DFT results

Compound; Symmetry; Case; Functional; Remark; Result; experiment
Gd₃Si₂; P4/mbm, #127; -; PBEsol; -; frequency of the lowest Γ-point optical mode (negative values denote imaginary frequencies) 72.31 cm^-1; -
CFN; Pmmn, #59; pressure: 1.5 GPa; HSE06+D3; -; frequency of the lowest Γ-point optical mode (negative values denote imaginary frequencies) 44.44 cm^-1; -
Pd₈Ta; I4/mmm, #139; -; SevenNet-0 (machine-learned potential); -; frequency of the lowest Γ-point optical mode (negative values denote imaginary frequencies) 66.08 cm^-1; -
PbCo₂Mn₄Si; P-4m2, #115; -; PET-OMat-S (machine-learned potential); doubtful: it relaxed to a cell whose proportions differ from the given one's by over 8%; frequency of the lowest Γ-point optical mode (negative values denote imaginary frequencies) 102.4 cm^-1; -
AlInS₃; P6₃/mmc, #194; +2% isotropic strain within the (10-10) plane; PBEsol; -; frequency of the lowest Γ-point optical mode (negative values denote imaginary frequencies) -93.63 cm^-1; -
Pd₂ZrSb; P6₃/mmc, #194; -; PBEsol; -; frequency of the lowest Γ-point optical mode (negative values denote imaginary frequencies) 62.81 cm^-1; -
RuUSb₂; P4/nmm, #129; -; PBEsol; -; frequency of the lowest Γ-point optical mode (negative values denote imaginary frequencies) 65.83 cm^-1; -
PtLi₂F₆; Fm-3m, #225; -; PBEsol; -; "frequency of the lowest Γ-point optical mode (negative values denote imaginary frequencies) -213.7 cm^-1; average electronic part of the relative permittivity 2.456; mean long-wavelength refractive index 1.567; birefringence (ne − no) 0.000"; PtLi2F6 (P42/mnm): refractive index = 1.566 (single crystal, least principal value)